Relaxed structures from a DFT study of these cases:
- Fe on Ga's site with added H near the interface of amorphous SiO2 on amorphous InGaZnO4 (model 2)
- Fe on Ga's site near the interface of amorphous SiO2 on amorphous InGaZnO4 (model 2)

They can include metastable forms and reference structures, such as a clean host or a free molecule. Learned potentials proposed many of the starting structures, and made any amorphous part.

A periodic cell (FeGa19In20O150Si35Zn20, charge +1, net moment 2 μB), relaxed in r2SCAN:
245
Lattice="11 0 0 0 11 0 0 0 26.7144" pbc="T T T"
In 8.25 5.678 0.041
O 1.29 6.969 0.095
In 10.966 9.125 0.118
Zn 8.944 1.153 0.241
O 6.937 1.374 0.188
O 3.554 9.133 0.153
Zn 10.649 3.438 0.599
O 7.206 3.878 0.567
O 6.622 6.863 0.721
O 6.797 9.449 0.904
O 9.707 10.589 1.029
Zn 5.86 0.104 1.06
Ga 2.531 10.573 1.13
Zn 2.757 7.689 1.248
O 9.855 7.879 1.401
Zn 2.296 2.628 1.716
Zn 10.986 6.311 1.667
O 9.476 2.397 1.796
O 3.889 6.293 1.764
O 1.496 9.161 1.826
O 4.189 0.061 1.87
O 0.915 4.173 1.956
O 9.094 5.389 2.05
O 1.565 0.901 2.127
In 8.507 9.256 2.27
Zn 10.48 0.769 2.508
In 5.694 6.702 2.614
In 7.904 3.47 2.67
O 3.375 3.38 3.063
O 1.207 6.764 3.154
In 2.788 5.352 3.3
O 6.56 2.062 3.41
O 7.458 7.718 3.372
O 6.779 5.139 3.621
Ga 4.506 10.259 3.551
O 8.903 10.843 3.585
Ga 8.527 6.112 3.707
Ga 1.547 8.538 3.657
O 3.466 8.743 3.747
In 0.128 3.619 3.82
O 6.32 10.236 3.765
Zn 4.754 2.444 4.009
Zn 1.882 0.755 4.174
O 0.193 1.647 4.299
O 9.228 4.09 4.39
O 3.785 0.664 4.51
Ga 7.307 0.716 4.477
O 4.416 6.298 4.45
O 0.863 9.977 4.625
Zn 6.863 8.751 5.106
Zn 10.047 0.102 5.208
O 1.554 4.654 5.151
O 9.397 6.753 5.213
Ga 5.771 5.231 5.346
Ga 3.72 7.767 5.526
O 4.63 3.709 5.623
O 1.778 7.781 5.633
O 8.614 1.374 5.674
O 6.609 6.879 5.998
O 4.977 9.11 5.993
O 6.144 1.025 6.224
Ga 2.825 3.659 6.196
In 0.301 6.328 6.238
O 8.249 9.615 6.185
O 7.212 4.426 6.359
O 2.539 1.831 6.497
In 9.124 3.233 6.467
Ga 1.07 9.478 6.501
In 4.256 0.178 6.563
Ga 8.202 6.074 6.655
O 0.007 10.986 6.944
Zn 6.226 2.835 7.129
O 4.021 6.713 7.085
Zn 7.808 0.394 7.336
O 9.756 5.188 7.27
O 2.652 9.964 7.327
Ga 0.973 1.434 7.484
O 10.949 2.934 7.483
Zn 5.66 7.753 7.511
O 10.829 8.332 7.48
Ga 8.996 8.798 7.633
O 2.684 4.177 7.943
O 7.969 2.299 8.115
O 8.138 7.196 8.201
O 1.127 6.18 8.292
Ga 3.025 5.986 8.422
O 5.231 3.398 8.65
O 4.456 0.691 8.686
Zn 0.165 4.459 8.716
Zn 3.346 2.507 8.794
O 8.329 10.057 8.84
O 5.443 8.787 9.052
O 1.678 1.444 9.204
In 3.559 9.726 9.202
Ga 0.647 7.844 9.272
O 7.161 4.782 9.603
O 2.614 7.8 9.628
Ga 8.634 6.1 9.74
Ga 8.408 2.891 9.802
O 4.183 5.728 9.893
O 0.495 9.621 10.046
Zn 9.794 10.613 10.029
Fe 5.509 4.374 10.067
O 9.567 4.419 10.126
O 9.777 1.582 10.224
O 10.2 7.168 10.166
In 6.968 8.966 10.415
Ga 0.532 2.021 10.51
In 5.103 1.205 10.644
O 4.012 3.018 10.728
O 1.054 3.818 10.786
O 7.166 2.191 11.064
O 7.822 7.116 11.109
O 3.521 10.669 11.116
Ga 3.693 7.11 11.181
O 8.725 9.775 11.545
O 6.094 10.589 11.485
Ga 2.727 3.985 11.609
In 1.557 10.16 11.752
Zn 10.559 4.705 11.884
O 5.696 4.766 11.882
O 5.288 7.895 11.901
O 0.875 1.14 12.076
O 2.888 5.741 12.245
In 9.635 7.96 12.188
O 2.708 8.329 12.322
In 7.71 0.502 12.389
Zn 6.789 3.405 12.718
O 10.772 6.34 12.786
In 6.678 6.417 12.754
In 4.364 9.63 12.889
Zn 1.438 7.089 13.197
O 2.641 3.381 13.341
O 0.284 9.092 13.291
O 6.133 1.79 13.473
O 8.049 4.729 13.461
O 10.343 3.522 13.578
O 9.038 0.828 13.823
O 8.159 7.578 13.793
O 2.399 10.556 13.806
In 0.937 2.131 13.865
In 3.464 5.067 14.229
O 5.511 10.464 14.338
O 5.272 6.205 14.41
Si 9.149 4.128 14.533
Si 1.107 9.878 14.487
Si 5.567 1.002 14.795
O 0.15 0.085 15.027
Si 9.505 0.036 15.123
O 2.156 6.493 15.058
O 4.118 1.599 15.232
O 8.89 9.563 15.242
Si 8.155 8.14 15.313
O 8.274 3.055 15.38
O 4.011 8.232 15.574
O 1.605 2.57 15.695
O 9.791 5.065 15.713
Si 5.287 7.233 15.697
O 1.427 8.912 15.733
O 6.595 8.136 15.773
Si 2.509 7.759 16.03
O 6.562 1.223 16.067
Si 3.12 2.466 16.135
O 3.836 4.031 16.157
O 9.15 0.82 16.479
Si 7.967 1.913 16.478
O 8.905 7.32 16.47
Si 9.359 5.889 17.049
O 5.07 6.251 16.967
Si 4.62 4.773 17.43
O 2.543 7.505 17.609
O 3.104 1.979 17.658
O 5.885 3.901 17.836
O 8.159 5.158 17.86
O 7.998 2.506 17.977
O 10.514 6.166 18.15
O 0.701 0.804 18.42
Si 7.371 3.894 18.487
O 3.616 4.84 18.667
Si 1.977 1.788 18.791
Si 2.554 7.918 19.174
O 1.362 3.197 19.282
O 9.836 9.789 19.28
O 2.954 9.462 19.419
Si 10.824 0.066 19.582
Si 10.825 6.55 19.703
O 1.105 7.527 19.749
O 2.867 1.089 19.955
O 3.624 7.057 20.01
O 7.328 3.904 20.097
Si 3.765 5.465 20.164
O 9.897 1.141 20.39
O 9.672 7.431 20.444
O 0.085 5.158 20.511
Si 2.541 10.606 20.5
Si 9.279 8.992 20.626
O 0.944 10.517 20.634
Si 1.222 4.009 20.674
O 5.211 5.24 20.776
O 2.613 4.763 21.045
O 7.692 9.037 21.009
Si 6.476 4.454 21.362
Si 9.377 0.587 21.831
O 0.955 2.895 21.82
O 9.815 9.977 21.865
O 3.207 10.468 21.937
O 7.756 0.522 21.96
O 7.364 5.483 22.205
O 5.898 3.251 22.278
Si 7.241 9.988 22.273
O 5.653 9.831 22.367
O 10.016 1.525 22.979
Si 4.388 10.588 23.003
Si 0.438 2.275 23.206
O 4.868 1.083 23.369
O 9.605 4.96 23.436
O 8.83 7.373 23.399
Si 8.242 5.858 23.499
Si 5.315 2.605 23.619
O 7.844 9.696 23.765
O 1.361 1.211 24.041
O 3.953 3.325 24.201
O 0.463 3.478 24.283
O 3.831 9.888 24.344
O 0.906 6.01 24.404
Si 8.872 8.624 24.424
Si 10.747 4.885 24.546
O 6.444 2.765 24.788
O 7.471 5.587 24.866
O 10.306 9.137 24.892
O 3.144 7.351 24.954
O 5.568 8.329 25.442
Si 3.986 8.678 25.381
Si 2.04 6.307 25.517
Si 1.164 1.246 25.661
Si 3.455 3.459 25.727
O 8.158 8.1 25.826
O 2.771 4.9 25.959
O 10.17 4.904 26.094
O 10.734 1.794 26.193
O 2.343 2.329 26.272
O 1.493 10.787 26.284
Si 6.333 2.83 26.406
Si 6.716 8.225 26.548
O 4.729 3.099 26.706

A periodic cell (FeGa19In20O150Si35Zn20, charge +3, net moment 2 μB), relaxed in r2SCAN:
245
Lattice="11 0 0 0 11 0 0 0 26.7144" pbc="T T T"
O 4.715 3.114 0.009
In 8.236 5.646 0.004
O 1.268 6.979 0.107
In 10.957 9.14 0.144
Zn 8.934 1.194 0.235
O 6.928 1.379 0.2
O 3.58 9.154 0.164
Zn 10.677 3.456 0.583
O 7.205 3.869 0.587
O 6.634 6.842 0.73
Zn 5.814 0.064 0.937
O 6.779 9.428 0.906
Ga 2.544 10.579 1.129
O 9.669 10.624 1.078
Zn 2.761 7.701 1.217
O 9.883 7.939 1.496
Zn 2.336 2.64 1.684
Zn 10.986 6.33 1.665
O 9.511 2.423 1.809
O 3.873 6.301 1.76
O 1.51 9.172 1.838
O 4.202 0.086 1.868
O 0.948 4.179 1.955
O 1.589 0.914 2.149
O 9.111 5.409 2.051
In 8.473 9.28 2.279
Zn 10.543 0.812 2.475
In 5.687 6.692 2.596
In 7.932 3.49 2.675
O 3.354 3.37 3.103
O 1.188 6.764 3.186
In 2.774 5.356 3.281
O 7.442 7.748 3.376
O 6.596 2.108 3.481
Ga 4.536 10.273 3.53
O 6.806 5.161 3.619
Ga 1.542 8.542 3.649
O 8.963 10.9 3.61
Ga 8.53 6.174 3.668
In 0.147 3.607 3.795
O 3.466 8.777 3.77
O 6.358 10.247 3.773
Zn 4.769 2.462 3.996
Zn 1.925 0.786 4.178
O 0.223 1.643 4.333
O 9.257 4.03 4.412
O 4.426 6.297 4.44
O 3.825 0.664 4.526
Ga 7.287 0.732 4.511
O 0.821 9.974 4.639
Zn 6.867 8.743 5.117
Zn 10.098 0.071 5.191
O 1.563 4.652 5.162
O 9.406 6.735 5.197
Ga 5.795 5.235 5.327
Ga 3.741 7.774 5.508
O 4.67 3.707 5.646
O 1.796 7.793 5.637
O 8.67 1.289 5.714
O 6.624 6.868 6.002
O 5.004 9.112 6.005
O 6.197 1.021 6.237
Ga 2.852 3.673 6.187
In 0.321 6.31 6.196
O 8.288 9.6 6.159
O 7.243 4.413 6.347
O 2.565 1.844 6.506
In 9.159 3.231 6.455
Ga 1.093 9.456 6.51
In 4.285 0.162 6.569
Ga 8.227 6.063 6.636
O 0.022 10.992 6.917
Zn 6.224 2.863 7.11
O 4.033 6.718 7.07
O 9.783 5.182 7.263
O 2.661 9.969 7.343
Zn 7.805 0.355 7.374
Ga 0.998 1.437 7.479
O 10.935 2.908 7.542
Zn 5.68 7.726 7.521
O 10.849 8.335 7.487
Ga 9.019 8.789 7.618
O 2.738 4.184 7.945
O 7.97 2.294 8.096
O 8.165 7.194 8.181
O 1.127 6.169 8.271
Ga 3.016 6.006 8.387
O 4.485 0.686 8.683
O 5.262 3.352 8.687
Zn 0.146 4.466 8.726
Zn 3.364 2.487 8.77
O 8.341 10.038 8.834
O 5.447 8.772 9.05
O 1.72 1.416 9.193
In 3.574 9.718 9.214
Ga 0.652 7.81 9.269
O 6.912 5.064 9.449
O 2.658 7.726 9.626
Ga 8.633 6.136 9.73
Ga 8.491 2.713 9.805
O 4.264 5.741 9.851
Fe 5.466 4.447 10.039
O 0.527 9.573 10.048
O 9.391 4.389 10.126
Zn 9.803 10.529 10.06
O 9.845 1.493 10.186
O 10.215 7.123 10.166
In 6.955 8.95 10.428
Ga 0.578 1.988 10.496
In 5.093 1.219 10.659
O 4.012 3.07 10.719
O 0.994 3.822 10.73
O 7.178 2.18 11.042
O 7.825 7.105 11.116
O 3.517 10.659 11.117
Ga 3.693 7.127 11.214
O 6.076 10.584 11.46
Ga 2.663 3.975 11.6
O 8.706 9.749 11.557
O 5.757 4.753 11.802
In 1.556 10.154 11.769
Zn 10.484 4.677 11.88
O 5.291 7.895 11.909
O 0.9 1.143 12.076
O 2.92 5.719 12.208
In 9.633 7.944 12.213
O 2.699 8.319 12.329
In 7.635 0.434 12.472
Zn 6.849 3.391 12.698
O 10.786 6.318 12.749
In 6.683 6.421 12.776
In 4.337 9.619 12.937
Zn 1.425 7.086 13.223
O 2.573 3.383 13.32
O 0.282 9.075 13.291
O 6.083 1.825 13.441
O 8.047 4.741 13.433
O 10.317 3.526 13.568
O 9.044 0.839 13.796
O 8.175 7.562 13.796
O 2.396 10.532 13.813
In 0.888 2.121 13.884
In 3.414 5.036 14.254
O 5.568 10.497 14.288
O 5.242 6.174 14.372
Si 9.136 4.147 14.537
Si 1.095 9.867 14.497
Si 5.547 1.033 14.786
O 0.135 0.085 15.009
Si 9.487 0.045 15.113
O 2.132 6.489 15.056
O 4.082 1.576 15.215
O 8.852 9.58 15.206
Si 8.143 8.144 15.314
O 8.254 3.068 15.357
O 3.994 8.22 15.511
O 1.59 2.58 15.69
O 9.767 5.098 15.7
Si 5.265 7.21 15.663
O 6.571 8.117 15.721
O 1.408 8.901 15.738
O 6.545 1.26 16.044
Si 2.502 7.757 16.032
Si 3.098 2.446 16.145
O 3.826 4.006 16.153
O 9.132 0.837 16.458
Si 7.954 1.936 16.474
O 8.895 7.348 16.48
O 5.04 6.236 16.928
Si 9.343 5.91 17.057
Si 4.605 4.764 17.431
O 2.573 7.522 17.605
O 3.083 1.953 17.659
O 5.875 3.903 17.836
O 8.133 5.175 17.843
O 7.997 2.527 17.966
O 10.5 6.169 18.151
O 0.686 0.796 18.433
Si 7.362 3.909 18.489
O 3.598 4.846 18.659
Si 1.961 1.778 18.807
Si 2.557 7.925 19.181
O 1.355 3.194 19.284
O 9.823 9.787 19.3
O 2.957 9.466 19.433
Si 10.815 0.059 19.602
Si 10.822 6.553 19.706
O 1.101 7.531 19.726
O 2.857 1.089 19.969
O 3.62 7.055 20.014
O 7.335 3.914 20.096
Si 3.757 5.463 20.163
O 9.892 1.136 20.413
O 0.086 5.16 20.511
O 9.673 7.427 20.459
Si 2.534 10.606 20.516
Si 9.274 8.986 20.646
O 0.938 10.509 20.649
Si 1.219 4.009 20.674
O 5.21 5.233 20.757
O 2.613 4.756 21.046
O 7.688 9.025 21.034
Si 6.479 4.47 21.356
O 0.948 2.903 21.83
Si 9.373 0.58 21.853
O 9.808 9.969 21.892
O 7.753 0.515 21.994
O 3.195 10.478 21.958
O 7.365 5.516 22.186
O 5.913 3.274 22.291
Si 7.233 9.981 22.289
O 5.644 9.834 22.379
O 10.017 1.518 23.003
Si 4.386 10.604 23.008
Si 0.436 2.275 23.209
O 4.869 1.098 23.38
O 9.589 4.939 23.439
O 8.872 7.366 23.428
Si 8.242 5.862 23.485
Si 5.317 2.619 23.618
O 7.82 9.672 23.791
O 1.363 1.213 24.052
O 3.953 3.341 24.207
O 0.461 3.473 24.302
O 0.889 6.019 24.408
Si 8.871 8.625 24.438
O 3.843 9.909 24.365
Si 10.74 4.881 24.537
O 6.436 2.776 24.803
O 7.446 5.592 24.844
O 10.287 9.18 24.933
O 3.123 7.369 24.98
O 5.566 8.304 25.449
Si 3.991 8.686 25.38
Si 2.02 6.314 25.519
Si 1.162 1.248 25.663
Si 3.449 3.474 25.724
O 8.176 8.079 25.853
O 2.75 4.907 25.971
O 10.166 4.91 26.096
O 10.733 1.789 26.216
O 2.342 2.332 26.286
O 1.477 10.793 26.311
Si 6.318 2.836 26.414
Si 6.719 8.198 26.545

A periodic cell (FeGa19In20O150Si35Zn20, charge +2, net moment 5 μB), relaxed in r2SCAN:
245
Lattice="11 0 0 0 11 0 0 0 26.7144" pbc="T T T"
In 8.25 5.669 0.028
O 1.291 6.966 0.101
In 10.961 9.13 0.113
Zn 8.946 1.165 0.23
O 6.938 1.377 0.19
O 3.575 9.143 0.152
Zn 10.662 3.445 0.592
O 7.21 3.876 0.574
O 6.629 6.855 0.724
O 6.786 9.438 0.903
Zn 5.839 0.087 0.996
O 9.7 10.598 1.025
Ga 2.536 10.574 1.115
Zn 2.772 7.695 1.224
O 9.871 7.897 1.427
Zn 2.311 2.631 1.698
Zn 10.994 6.32 1.664
O 9.494 2.409 1.805
O 3.888 6.297 1.764
O 1.51 9.161 1.821
O 4.191 0.077 1.86
O 0.932 4.181 1.958
O 1.564 0.904 2.115
O 9.101 5.395 2.054
In 8.503 9.268 2.26
Zn 10.486 0.773 2.491
In 5.698 6.701 2.607
In 7.916 3.481 2.669
O 3.359 3.372 3.085
O 1.195 6.761 3.183
In 2.78 5.352 3.284
O 6.574 2.081 3.435
O 7.458 7.729 3.374
Ga 4.511 10.269 3.533
O 6.791 5.149 3.628
Ga 1.552 8.54 3.641
O 8.91 10.849 3.587
Ga 8.534 6.135 3.694
O 3.474 8.749 3.75
In 0.133 3.612 3.805
O 6.32 10.24 3.781
Zn 4.76 2.444 3.994
Zn 1.887 0.74 4.129
O 0.213 1.648 4.315
O 9.243 4.079 4.405
O 4.417 6.29 4.45
O 3.781 0.666 4.507
Ga 7.327 0.716 4.461
O 0.871 9.974 4.62
Zn 6.865 8.751 5.1
Zn 10.068 0.115 5.197
O 1.56 4.652 5.173
O 9.401 6.747 5.218
Ga 5.783 5.236 5.342
Ga 3.725 7.763 5.511
O 4.653 3.703 5.634
O 8.616 1.361 5.69
O 1.788 7.79 5.654
O 6.613 6.881 6.009
O 4.973 9.109 6.004
O 6.141 1.017 6.233
Ga 2.845 3.674 6.189
In 0.31 6.322 6.223
O 8.242 9.603 6.198
O 7.219 4.422 6.366
In 4.261 0.171 6.548
In 9.131 3.226 6.464
Ga 1.083 9.478 6.493
O 2.589 1.854 6.559
Ga 8.21 6.069 6.645
O 0.019 10.984 6.939
Zn 6.222 2.814 7.09
O 4.023 6.714 7.082
Zn 7.805 0.373 7.332
O 9.762 5.184 7.285
O 2.651 10.008 7.344
Ga 0.987 1.426 7.479
O 10.95 2.921 7.505
Zn 5.649 7.775 7.503
O 10.837 8.334 7.489
Ga 9.002 8.791 7.636
O 2.735 4.174 7.97
O 7.933 2.289 8.117
O 8.149 7.176 8.21
O 1.134 6.163 8.287
Ga 3.022 6.027 8.427
O 5.222 3.583 8.56
O 4.486 0.77 8.714
Zn 3.371 2.476 8.742
Zn 0.164 4.454 8.717
O 8.322 10.038 8.849
O 5.432 8.815 9.048
O 1.704 1.448 9.203
In 3.553 9.757 9.209
Ga 0.656 7.873 9.263
O 7.118 4.669 9.588
O 2.592 7.841 9.617
Ga 8.706 6.122 9.72
Ga 8.397 2.848 9.807
O 4.156 5.789 9.906
Zn 9.775 10.606 10.041
Fe 5.455 4.408 10.13
O 9.526 4.423 10.137
O 0.485 9.644 10.051
O 9.783 1.578 10.206
O 10.229 7.179 10.175
In 6.961 8.939 10.415
Ga 0.537 2.011 10.497
In 5.095 1.178 10.719
O 4.037 3.033 10.678
O 1.042 3.818 10.759
O 7.158 2.165 11.081
O 7.809 7.058 11.081
O 3.518 10.668 11.132
Ga 3.668 7.128 11.195
O 8.709 9.745 11.55
O 6.085 10.547 11.509
Ga 2.71 3.985 11.589
In 1.547 10.157 11.761
O 5.715 4.74 11.888
Zn 10.546 4.69 11.893
O 5.284 7.88 11.915
O 0.874 1.14 12.067
O 2.888 5.727 12.249
In 9.642 7.952 12.197
O 2.694 8.324 12.332
In 7.682 0.451 12.432
Zn 6.842 3.376 12.749
O 10.772 6.329 12.782
In 6.684 6.42 12.774
In 4.35 9.604 12.931
Zn 1.431 7.075 13.222
O 2.659 3.345 13.302
O 0.277 9.086 13.293
O 8.059 4.731 13.449
O 6.085 1.786 13.456
O 10.348 3.522 13.577
O 9.046 0.834 13.811
O 8.168 7.576 13.782
O 2.391 10.548 13.808
In 0.937 2.118 13.863
In 3.439 5.034 14.243
O 5.523 10.465 14.342
O 5.264 6.172 14.397
Si 9.159 4.133 14.537
Si 1.099 9.87 14.493
Si 5.547 1.005 14.803
O 0.145 0.083 15.027
Si 9.498 0.04 15.12
O 2.146 6.475 15.065
O 4.092 1.578 15.236
O 8.868 9.572 15.219
Si 8.152 8.14 15.307
O 8.27 3.055 15.36
O 4.004 8.213 15.531
O 1.605 2.607 15.675
O 9.789 5.073 15.712
Si 5.279 7.212 15.68
O 6.587 8.116 15.741
O 1.422 8.896 15.729
Si 2.509 7.748 16.03
O 6.553 1.247 16.056
Si 3.108 2.461 16.145
O 3.841 4.016 16.158
O 9.138 0.825 16.471
Si 7.962 1.926 16.476
O 8.91 7.329 16.461
O 5.059 6.244 16.954
Si 9.356 5.899 17.053
Si 4.616 4.769 17.436
O 2.566 7.515 17.607
O 3.079 1.968 17.659
O 5.883 3.902 17.841
O 8.146 5.172 17.848
O 8.004 2.523 17.967
O 10.51 6.171 18.151
O 0.685 0.804 18.425
Si 7.371 3.906 18.489
O 3.606 4.842 18.664
Si 1.958 1.786 18.803
Si 2.56 7.923 19.179
O 1.351 3.202 19.282
O 9.824 9.79 19.286
O 2.96 9.466 19.426
Si 10.814 0.063 19.591
Si 10.825 6.556 19.705
O 1.105 7.532 19.735
O 2.855 1.092 19.962
O 3.625 7.055 20.012
O 7.339 3.912 20.097
Si 3.761 5.463 20.165
O 9.893 1.141 20.401
O 9.673 7.433 20.448
O 0.084 5.165 20.512
Si 2.535 10.607 20.507
Si 9.273 8.992 20.634
O 0.939 10.509 20.634
Si 1.217 4.013 20.676
O 5.211 5.23 20.763
O 2.611 4.761 21.046
O 7.688 9.033 21.017
Si 6.479 4.458 21.36
Si 9.372 0.586 21.842
O 0.946 2.9 21.822
O 9.81 9.976 21.874
O 3.199 10.476 21.946
O 7.752 0.52 21.972
O 7.36 5.494 22.201
O 5.906 3.253 22.279
Si 7.235 9.985 22.278
O 5.646 9.831 22.366
O 10.013 1.523 22.99
Si 4.387 10.595 23.003
Si 0.434 2.277 23.207
O 4.873 1.086 23.375
O 9.598 4.955 23.438
O 8.838 7.371 23.404
Si 8.24 5.859 23.495
Si 5.32 2.608 23.617
O 7.833 9.688 23.773
O 1.363 1.215 24.04
O 3.958 3.33 24.2
O 0.462 3.478 24.289
O 3.837 9.894 24.348
O 0.902 6.014 24.405
Si 8.872 8.624 24.424
Si 10.745 4.885 24.543
O 6.446 2.771 24.791
O 7.462 5.589 24.861
O 10.304 9.146 24.892
O 3.139 7.355 24.962
O 5.571 8.315 25.437
Si 3.993 8.678 25.375
Si 2.037 6.306 25.516
Si 1.167 1.247 25.657
Si 3.458 3.463 25.723
O 8.168 8.095 25.835
O 2.768 4.9 25.962
O 10.172 4.908 26.097
O 10.74 1.796 26.2
O 2.348 2.328 26.276
O 1.492 10.786 26.28
Si 6.333 2.834 26.407
Si 6.72 8.213 26.543
O 4.729 3.104 26.711

A periodic cell (FeGa19In20O150Si35Zn20, charge +2, net moment 1 μB), relaxed in r2SCAN:
245
Lattice="11 0 0 0 11 0 0 0 26.7144" pbc="T T T"
O 4.734 3.107 0.001
In 8.253 5.67 0.026
O 1.293 6.967 0.104
In 10.965 9.134 0.117
Zn 8.952 1.171 0.237
O 6.944 1.379 0.201
O 3.58 9.146 0.154
Zn 10.672 3.449 0.592
O 7.216 3.877 0.576
O 6.631 6.855 0.724
O 6.793 9.441 0.903
Zn 5.845 0.088 1.009
O 9.706 10.603 1.028
Ga 2.541 10.575 1.122
Zn 2.776 7.696 1.224
O 9.875 7.904 1.433
Zn 2.324 2.627 1.707
Zn 10.997 6.328 1.667
O 9.507 2.417 1.813
O 3.888 6.296 1.766
O 1.516 9.16 1.825
O 4.195 0.081 1.868
O 0.944 4.179 1.956
O 1.57 0.903 2.126
O 9.108 5.399 2.052
In 8.506 9.275 2.264
Zn 10.492 0.772 2.498
In 5.699 6.702 2.608
In 7.919 3.483 2.671
O 3.372 3.372 3.091
O 1.197 6.761 3.188
In 2.783 5.349 3.287
O 6.579 2.086 3.442
O 7.459 7.733 3.371
Ga 4.516 10.275 3.542
O 6.796 5.152 3.628
Ga 1.562 8.54 3.645
O 8.915 10.857 3.589
Ga 8.535 6.142 3.69
In 0.129 3.606 3.793
O 3.483 8.751 3.754
O 6.326 10.248 3.78
Zn 4.766 2.445 4.013
Zn 1.892 0.742 4.146
O 0.216 1.648 4.325
O 9.245 4.081 4.405
O 4.425 6.292 4.449
O 3.787 0.666 4.525
Ga 7.331 0.722 4.47
O 0.88 9.97 4.627
Zn 6.867 8.755 5.099
Zn 10.071 0.113 5.204
O 1.555 4.643 5.164
O 9.407 6.753 5.211
Ga 5.789 5.238 5.344
Ga 3.739 7.766 5.514
O 4.654 3.71 5.649
O 8.623 1.365 5.698
O 1.803 7.781 5.652
O 6.629 6.88 6.003
O 4.99 9.105 6.011
O 6.146 1.029 6.243
Ga 2.841 3.669 6.195
In 0.317 6.32 6.198
O 8.248 9.62 6.183
O 7.228 4.427 6.375
In 9.138 3.229 6.465
Ga 1.093 9.471 6.498
In 4.269 0.165 6.568
O 2.578 1.848 6.566
Ga 8.227 6.072 6.644
O 0.024 10.974 6.945
Zn 6.219 2.842 7.109
O 4.046 6.705 7.078
Zn 7.796 0.384 7.329
O 9.785 5.179 7.269
O 2.663 9.968 7.353
Ga 0.986 1.416 7.496
Zn 5.68 7.752 7.508
O 10.845 8.334 7.486
O 10.92 2.889 7.564
Ga 9.02 8.811 7.612
O 2.697 4.19 7.953
O 7.951 2.307 8.13
O 8.182 7.202 8.191
O 1.127 6.184 8.279
Ga 3.014 6.01 8.389
O 5.211 3.425 8.643
O 4.483 0.692 8.712
Zn 0.19 4.456 8.698
Zn 3.352 2.476 8.756
O 8.341 10.05 8.842
O 5.446 8.762 9.063
O 1.707 1.412 9.218
In 3.578 9.725 9.216
Ga 0.657 7.83 9.262
O 6.87 5.111 9.48
O 2.651 7.751 9.632
Ga 8.668 6.158 9.729
Ga 8.487 2.727 9.815
O 4.206 5.723 9.878
Fe 5.45 4.464 10.03
Zn 9.814 10.541 10.04
O 9.373 4.407 10.143
O 0.529 9.589 10.053
O 9.826 1.505 10.244
O 10.239 7.135 10.189
In 6.977 8.973 10.408
Ga 0.569 1.995 10.511
In 5.078 1.208 10.684
O 4.015 3.061 10.711
O 0.991 3.829 10.74
O 7.165 2.198 11.051
O 7.831 7.118 11.11
O 3.522 10.65 11.138
Ga 3.678 7.128 11.212
O 6.092 10.584 11.478
Ga 2.674 3.978 11.59
O 8.724 9.761 11.556
O 5.713 4.758 11.828
In 1.556 10.154 11.774
Zn 10.482 4.696 11.874
O 5.278 7.888 11.914
O 0.906 1.145 12.088
O 2.89 5.725 12.217
In 9.633 7.953 12.219
O 2.688 8.317 12.342
In 7.676 0.469 12.431
Zn 6.81 3.402 12.701
O 10.759 6.318 12.788
In 6.675 6.42 12.757
In 4.342 9.61 12.937
Zn 1.416 7.072 13.216
O 2.588 3.38 13.315
O 0.273 9.086 13.297
O 6.098 1.806 13.448
O 8.033 4.739 13.444
O 10.312 3.525 13.567
O 9.049 0.839 13.806
O 8.156 7.57 13.794
O 2.394 10.531 13.825
In 0.893 2.132 13.883
In 3.429 5.041 14.236
O 5.535 10.482 14.321
O 5.25 6.178 14.384
Si 9.13 4.144 14.532
Si 1.093 9.866 14.503
Si 5.548 1.022 14.788
O 0.137 0.081 15.03
Si 9.489 0.041 15.119
O 2.135 6.477 15.058
O 4.088 1.593 15.211
O 8.854 9.576 15.217
Si 8.137 8.144 15.312
O 8.254 3.064 15.362
O 3.991 8.216 15.525
O 1.591 2.588 15.691
O 9.766 5.087 15.703
Si 5.266 7.214 15.671
O 6.57 8.123 15.74
O 1.403 8.891 15.74
Si 2.498 7.746 16.029
O 6.541 1.253 16.053
Si 3.102 2.457 16.138
O 3.826 4.018 16.153
O 9.128 0.83 16.466
Si 7.951 1.93 16.474
O 8.892 7.34 16.474
O 5.048 6.242 16.942
Si 9.343 5.905 17.052
Si 4.608 4.767 17.43
O 2.564 7.507 17.604
O 3.09 1.959 17.652
O 5.877 3.903 17.832
O 8.138 5.173 17.85
O 7.995 2.523 17.967
O 10.504 6.17 18.145
O 0.693 0.797 18.423
Si 7.362 3.906 18.488
O 3.606 4.841 18.664
Si 1.968 1.779 18.797
Si 2.559 7.918 19.176
O 1.361 3.194 19.278
O 9.831 9.786 19.287
O 2.958 9.461 19.421
Si 10.821 0.06 19.592
Si 10.823 6.55 19.7
O 1.105 7.524 19.731
O 2.865 1.086 19.956
O 3.626 7.054 20.01
O 7.33 3.91 20.095
Si 3.76 5.462 20.165
O 9.898 1.137 20.4
O 9.675 7.428 20.448
O 0.082 5.155 20.502
Si 2.541 10.603 20.504
Si 9.278 8.988 20.634
O 0.945 10.509 20.637
Si 1.219 4.006 20.671
O 5.208 5.23 20.77
O 2.609 4.76 21.044
O 7.693 9.03 21.018
Si 6.477 4.458 21.363
Si 9.378 0.583 21.841
O 0.95 2.895 21.819
O 9.816 9.972 21.874
O 3.207 10.471 21.942
O 7.758 0.517 21.973
O 7.365 5.493 22.198
O 5.91 3.254 22.284
Si 7.242 9.983 22.28
O 5.653 9.828 22.37
O 10.02 1.52 22.99
Si 4.392 10.592 23.003
Si 0.44 2.275 23.207
O 4.875 1.085 23.374
O 9.603 4.954 23.436
O 8.843 7.369 23.405
Si 8.244 5.857 23.494
Si 5.324 2.606 23.621
O 7.84 9.686 23.776
O 1.369 1.215 24.044
O 3.962 3.329 24.205
O 0.468 3.479 24.286
O 3.839 9.893 24.348
O 0.906 6.015 24.406
Si 8.877 8.622 24.426
Si 10.749 4.885 24.54
O 6.449 2.764 24.796
O 7.466 5.585 24.859
O 10.309 9.143 24.896
O 3.143 7.357 24.967
O 5.576 8.318 25.439
Si 3.997 8.68 25.377
Si 2.039 6.307 25.518
Si 1.172 1.249 25.66
Si 3.462 3.464 25.727
O 8.172 8.09 25.836
O 2.772 4.901 25.963
O 10.175 4.908 26.094
O 10.745 1.799 26.202
O 2.354 2.328 26.28
O 1.496 10.789 26.287
Si 6.337 2.833 26.412
Si 6.724 8.214 26.545
